LaPdGe2Sn in I4mm, no. 107; r2SCAN+rVV10; formation energy: -0.7 eV per atom
Cs2Na2SeTe in P4mm; r2SCAN+D3(BJ); formation energy: -1.3 eV per atom
InGaBAlSb4 in Pm; PET-OMAD-S (machine-learned potential); formation energy: 0.1 eV per atom
AuAg2Na3F6 in C2/m, no. 12; PET-MAD-S 1.6 (machine-learned potential); formation energy: -2.0 eV per atom
Ba2Zn2SiGe in P-6m2; LAK (remark: doubtful: it includes the strain energy of another functional's geometry); formation energy: -0.5 eV per atom
zinc silicate in Cmmm, no. 65; MACE-MPA-0 (machine-learned potential); formation energy: -2.0 eV per atom; vs measured: Zn2SiO4 (R-3): formation enthalpy = -1636.7 kJ/mol (298 K)
Cd2Zn3S4Se in I-4m2; vdW-DF-cx (remark: doubtful: it includes the strain energy of another functional's geometry); formation energy: -0.8 eV per atom
Bi2In2NiAg in F222, no. 22; r²SCAN; formation energy: 0.1 eV per atom
Pt2P3N in P2_1, no. 4; PET-OMAD-S (machine-learned potential); formation energy: -0.5 eV per atom
Sc2ZnGeO6 in R-3; LAK (remark: doubtful: it includes the strain energy of another functional's geometry); formation energy: -2.7 eV per atom
Cu2As in P4/nmm; PBEsol; formation energy: 0.0 eV per atom
TiNbAl2 in Fm-3m; PET-OMAD-S (machine-learned potential); formation energy: -0.2 eV per atom
Zn2Ag2Cd4SrBa in Amm2, no. 38; HSE06; formation energy: -0.2 eV per atom
Zn5Mg3S7Se in P3m1, no. 156; r²SCAN; formation energy: -1.2 eV per atom
Ti4Sc2C3 in C2/m, no. 12; PBEsol; formation energy: -0.6 eV per atom
ZnPdRhLi in F-43m, no. 216; SCAN+rVV10; formation energy: -0.4 eV per atom
W4ZrSc in F-43m, no. 216; r2SCAN+SOC; formation energy: 0.0 eV per atom
BaLaCuSe3 in Cmcm; HSE06; formation energy: -1.9 eV per atom
Hg4S3Se in P3m1; TPSS; formation energy: -0.1 eV per atom
SnTl2Te in I-42d, no. 122; PET-OMat-S (machine-learned potential); formation energy: 0.0 eV per atom
Ge3SnO6 in R-3, no. 148; r²SCAN (remark: doubtful); formation energy: -1.3 eV per atom
Fe6La3SiGe2 in C2/m, no. 12; PET-OMat-S (machine-learned potential); formation energy: -0.3 eV per atom
Ni3Sr2 in P-3m1, no. 164; PBEsol; formation energy: -0.1 eV per atom
InAl3Sb4 in I-42m; PBEsol; formation energy: -0.1 eV per atom